First-principles data

crystal, space group, method, result
monoclinic Sr2NbMoO6, C2/m, r2SCAN+U, splitting between the top valence band and the next same-spin band 0.30 eV
MgFeO(BO3) warwickite, -, r2SCAN+U, splitting between the top valence band and the next same-spin band 0.00 eV
monoclinic SrNb(PO4)2, C2/m, r2SCAN, splitting between the top valence band and the next same-spin band 2.86 eV
CaCd2NpO6, R3, r2SCAN, splitting between the top valence band and the next same-spin band 0.53 eV; ΔE to VB top of opposite spin 0.50 eV
monoclinic AgFeGe2O6, C2/c, r2SCAN+U, splitting between the top valence band and the next same-spin band 0.00 eV
triclinic K2CrWN4, P1, r2SCAN, splitting between the top valence band and the next same-spin band 0.36 eV
trigonal K3CdMn2F9, P-3m1, r2SCAN+U, splitting between the top valence band and the next same-spin band 0.00 eV
CsGdZnS3, Cmcm, r2SCAN+rVV10, splitting between the top valence band and the next same-spin band 0.00 eV
monoclinic BaNi(SO4)2, C2/m, r2SCAN+U, splitting between the top valence band and the next same-spin band 0.06 eV
rhombohedral TlGdTe2, R-3m, r2SCAN+rVV10, splitting between the top valence band and the next same-spin band 0.85 eV
trigonal Tl3Mg2MnCl9, P-3m1, r2SCAN+U+rVV10, splitting between the top valence band and the next same-spin band 0.07 eV
MnSe2O5, Pbcn, r2SCAN+U, splitting between the top valence band and the next same-spin band 0.11 eV